r²SCAN ΔSCF on r²SCAN+rVV10 geometries gives an O atom (bonded to C, and to 3 Mo of the surface) of intact adsorbed hexafluoroacetylacetone (enol) on Mo(110) surface with a 1/2 ML (2×1) oxygen overlayer in threefold sites (θ = 0.89 nm⁻²) (remark: not checked against measurements; at best metastable, as a reacted form is lower) a core-level O 1s binding-energy shift (relative to O bonded to C in gaseous Hhfac, after adding the adsorbate-free surface's work function) of -1.60 eV, an initial-state part of the O 1s shift (relative to O bonded to C in gaseous Hhfac, after adding the adsorbate-free surface's work function) of 1.25 eV and a final-state (screening) part of the O 1s shift (relative to O bonded to C in gaseous Hhfac, after adding the adsorbate-free surface's work function) of -2.85 eV.
PBE0-D3(BJ)/SMD//B3LYP-D4 gives Si-O hydrolysis in SiF₃-OSi(NH₂)₃ (SiON cluster model, aqueous, H₃PO₄-assisted) (microsolvated by 3 extra waters, 1 mol/L etchant, associative route) (remark: this method missed its lab check; the change with temperature is unreliable) a log10 of the Eyring rate per bond in s⁻¹ (80 °C, 1 mol/L of etchant) of 6.9 and a log10 of the Eyring rate per bond in s⁻¹ (160 °C, 1 mol/L of etchant) of 7.8.
PBE0-D3(BJ)//ωB97X-D3(BJ) predicts that the gas-phase dissociative electron attachment e⁻ + SbH2(OiPr) → SbH2⁻ + OiPr (remark: not checked against measurements) has a thermochemical threshold energy at 0 K of 1.31 eV.
r2SCAN gives interstitial Fe in α-quartz SiO2 (P3221) (net spin 3 μB at charge +1 and 4 μB at charge 0, in a metastable form at charge 0) (remark: from an extrapolated curve; such values missed their lab check) a relaxation energy (charge 0, from the geometry of charge +1) of 2.05 eV and a Huang Rhys factor (charge 0, from the geometry of charge +1) of 60.